Simulation summary

| Crystal | Space group | Case | Functional | Remark | Result | experiment |
|---|---|---|---|---|---|---|
| Ti$_3$In$_3$Al$_2$ | P$\bar{6}$2m, no. 189 | (10$\bar{1}$0) face, 12.8 Å thick film | HSE12s | - | theoretical E$_{gap}$ 0.0 eV | - |
| LiLaPtSn | F$\bar{4}$3m, no. 216 | Au$_{\mathrm{Pt}}$, 1/8 substitution | PBEsol | - | substitution energy E$_{sub}$ 1.0 eV | - |
| Ti$_2$TaAl$_3$ | Cmmm, no. 65 | (010) face, 5.9 Å thick film | r2SCAN+SOC | - | theoretical E$_{gap}$ 0.0 eV | - |
| Hf2CSb | P63/mmc | - | PET-OMat-S (machine-learned potential) | - | atomic volume 17 A^3/atom | - |
| Mg$_2$Si | Fm$\bar{3}$m, no. 225 | Sn$_{\mathrm{Si}}$, 1/16 substitution | rev-vdW-DF2 | doubtful: it includes the strain energy of another functional's geometry | substitution energy E$_{sub}$ 0.1 eV | - |
| AgZnGa | I4mm, no. 107 | Cd$_{\mathrm{Zn}}$, 1/9 substitution | LDA | doubtful: it includes the strain energy of another functional's geometry | substitution energy E$_{sub}$ 0.2 eV | - |
| Sr4AuGa | P4/mmm | (110) surface, 10.9 Å film | vdW-DF-C09 | - | work function 1.6 eV | - |
| FrLiPo | P4/nmm, no. 129 | Na$_{\mathrm{Li}}$, 1/8 substitution | HSE06 | - | theoretical maximum bandgap in the neighbourhood of the Fermi energy 1.812 eV; theoretical energy of the lowest unoccupied state relative to the highest occupied state 1.812 eV | - |
| EuFe$_2$Si$_2$ | I4/mmm, no. 139 | (101) face, 3.6 Å thick film | PBEsol | - | near-Fermi-level density of states (DOS, window half-width ≈ 0.2 eV) 1.658 states/eV per atom; DOS spin polarization near E$_F$ 23.59 %; max. atomic spin moment m$_s$ 6.604 μ_B | - |
| FrAsSe$_3$ | P2$_1$, no. 4 | Se$_{\mathrm{As}}$[0], vs. pure elements, 30 atoms/cell | r2SCAN | - | ΔE$_f$ 1.1 eV | - |
| AgCu | P4/nmm, no. 129 | (100) face, 7.1 Å thick film | PBEsol | - | near-Fermi-level density of states (DOS, window half-width ≈ 0.2 eV) 0.340 states/eV per atom | - |
| chalcopyrite CdGeAs$_2$ | - | Bi$_{\mathrm{Ge}}$, 1/10 substitution | rev-vdW-DF2 | - | substitution energy E$_{sub}$ 1.1 eV | - |
| Y2Sc4InN7 | C2/m | neutral Sc vacancy (site 1 of 2), 42-atom cell | PBEsol | doubtful: the moment doesn't fit the electron count, so bands are partly filled on this k-mesh | total spin moment m$_s$ of the cell 0.858 μ_B; max. atomic spin moment m$_s$ 0.089 μ_B | - |
| ScBiSb$_2$Se$_6$ | Cm, no. 8 | - | HSE06+D3 | - | conduction-band effective mass 0.32 m0 | - |
| BaSrTi2O6 | Imm2 | - | HSE06 | - | theoretical E$_{gap}$ 3.5 eV | Ba0.5Sr0.5TiO3 (alloy, Pm-3m): optical gap 3.2 eV (film, spin-coated at 8000 rpm on Si, annealed at 850 C, Tauc plot from reflectance) |
| C15 TiCr$_2$ | - | Ta$_{\mathrm{Cr}}$, 1/16 substitution | LDA | - | near-Fermi-level density of states (DOS, window half-width ≈ 0.4 eV) 0.735 states/eV per atom | - |
| LaBiO$_2$Se | P2$_1$/m, no. 11 | - | PBEsol | doubtful | conduction-band effective mass 0.83 m0 | - |
| Mg$_7$HgS$_2$Te$_6$ | Pm, no. 6 | - | PET-OMat-S (machine-learned potential) | - | polycrystalline shear wave velocity 1.799 km s⁻¹; θ$_D$^el 190.2 K | - |
| TiNbCo$_4$Al$_2$ | P$\bar{4}$m2, no. 115 | Zr$_{\mathrm{Nb}}$, 1/4 substitution | PET-OMat-S (machine-learned potential) | - | substitution energy E$_{sub}$ -0.4 eV | - |
| CaAgGe2 | - | (010) film, about 8 Å thick (on the ordered crystal's own axes), with Cu for the outermost Ag | HISS | - | near-Fermi-level density of states (DOS, window half-width ≈ 0.2 eV) 0.422 states/eV per atom | - |
| CuMn2Sn2 | Pmma | - | optB86b-vdW | doubtful: it includes the strain energy of another functional's geometry | formation energy from the elements 0.1 eV per atom | - |
| TaIr | Pmma, no. 51 | Ti$_{\mathrm{Ir}}$ (site 1 of 2), 1/12 substitution | PBEsol | - | near-Fermi-level density of states (DOS, window half-width ≈ 0.4 eV) 0.792 states/eV per atom | - |
| ZrSnSe$_4$ | Imm2, no. 44 | 2D form, number of layers: 2 | vdW-DF2 | doubtful | conduction band minimum below the vacuum level 5.9 eV | - |
| Pt6Zn8Al | R-3 | - | LDA | - | near-Fermi-level density of states (DOS, window half-width ≈ 0.4 eV) 0.372 states/eV per atom | - |